First-principles data

KCaInSe3 in Cmcm, orthorhombic was studied in r2SCAN+rVV10, where its mean atoms-in-molecules (AIM) charge on K equals 0.83 e, its mean atoms-in-molecules (AIM) charge on Ca equals 1.50 e, its mean atoms-in-molecules (AIM) charge on In equals 1.01 e and its mean atoms-in-molecules (AIM) charge on Se equals -1.11 e.

La3Ni8Zn3 in Immm, orthorhombic was studied in r²SCAN, where its mean atoms-in-molecules (AIM) charge on La equals 1.37 e, its mean atoms-in-molecules (AIM) charge on Ni equals -0.50 e and its mean atoms-in-molecules (AIM) charge on Zn equals -0.05 e.

Within r2SCAN+rVV10, CeAg2Se3 in P2_1/m, monoclinic is found to have a mean atoms-in-molecules (AIM) charge on Ag of 0.34 e, a mean atoms-in-molecules (AIM) charge on Ce of 1.81 e and a mean atoms-in-molecules (AIM) charge on Se of -0.83 e.

Within r²SCAN, Zr5Sn2Ge2 in Cmce is found to have a mean atoms-in-molecules (AIM) charge on Zr of 1.27 e, a mean atoms-in-molecules (AIM) charge on Sn of -1.49 e and a mean atoms-in-molecules (AIM) charge on Ge of -1.67 e.

Within r²SCAN, Na2BaCeF8 in I-4m2 is found to have a mean atoms-in-molecules (AIM) charge on Na of 0.92 e, a mean atoms-in-molecules (AIM) charge on Ba of 1.71 e, a mean atoms-in-molecules (AIM) charge on Ce of 2.65 e and a mean atoms-in-molecules (AIM) charge on F of -0.78 e.

C14H18N2S6 in P-1, triclinic was studied in r2SCAN+rVV10, where its mean atoms-in-molecules (AIM) charge on C equals 0.03 e, its mean atoms-in-molecules (AIM) charge on H equals 0.02 e, its mean atoms-in-molecules (AIM) charge on N equals -1.28 e and its mean atoms-in-molecules (AIM) charge on S equals 0.29 e.

Within r2SCAN+U, Ba2YTi3O8 in P4/mmm, tetragonal is found to have a mean atoms-in-molecules (AIM) charge on Ba of 1.55 e, a mean atoms-in-molecules (AIM) charge on Y of 2.10 e, a mean atoms-in-molecules (AIM) charge on Ti of 1.97 e and a mean atoms-in-molecules (AIM) charge on O of -1.39 e.

Within r²SCAN, CaRu2Si2 in I4/mmm, tetragonal is found to have a mean atoms-in-molecules (AIM) charge on Ca of 1.43 e, a mean atoms-in-molecules (AIM) charge on Ru of -1.06 e and a mean atoms-in-molecules (AIM) charge on Si of 0.34 e.